PBEsol gives the (310) surface of Ta2CoB2 (P4/mbm) an E_vac − EF of 4.52 eV.
diffusion Monte Carlo on cohesion (with LDA's fixed nodes, against r²SCAN) gives beta-Mg3As2 (P-3m1) a DMC correction to the cohesive energy of -0.13 eV/atom.
r²SCAN predicts that copper sesquioxide (Cu2O3) (R-3c, #167) has a formation enthalpy of -0.56 eV/atom.
r²SCAN+DMFT at 600 K with a fixed double counting, paramagnetic gives LaYCo4B4 (P4/mmm, #123) (double counting: fixed, bands: r2scan, kelvin: 600) a gap in the paramagnetic DMFT spectral function of 0.0 eV, a DMFT mass renormalization of 1.13, a Sommerfeld coefficient γ per formula unit from DMFT of 10.5 mJ/(mol K²), a largest long-lived local moment of the paramagnet along a single axis from dynamical mean-field theory of 0.03 μ_B and a maximum instantaneous local moment along a single axis (DMFT) of 1.38 μ_B.
r²SCAN gives the (010) surface of HgCd2Te3 (Imm2) a surface energy σ of 0.21 J m⁻².
r²SCAN+rVV10 gives BiPtTiO6 (C2, #5) a formation enthalpy of -1.72 eV/atom.
r²SCAN predicts that Ba2WPN5 (P-1, #2) has a volume per atom of 18.2 Å3/atom.
r²SCAN+rVV10 gives SrAg2F4 (R-3m, #166) a ρ of 5.45 g/cm³, an energy relative to competing phases of 74 meV atom⁻¹ and a cohesive energy (E_coh) of 4.11 eV/atom.
r²SCAN+U gives CrMoO4 (I41md, #109) a bulk modulus B0 of 227 GPa.
RPBE gives Li2Ca9Ni2Pd5N4 (Pmm2, #25) (compare: mixture) a volume V from the Hammer–Hansen–Nørskov functional (RPBE) of 19.38 Å3/atom, a RPBE formation energy of -0.557 eV/atom and a highest RPBE on-site magnetic moment of 0.57 μ_B.
r²SCAN gives V4CrRh (P4/nmm, #129) a formation enthalpy of -0.21 eV/atom.
r²SCAN+rVV10 predicts that TiSn3Sb5 (P4/m, #83) (remark: the magnetic order is undecided) has a largest atom-resolved magnetic moment of 0.43 μ_B, a magnetic polarization J of 0.01 T, a magnitude of the spin polarisation P at the Fermi energy of 6 % and an E(lowest non-FM order) − E(FM) of 1 meV per magnetic atom.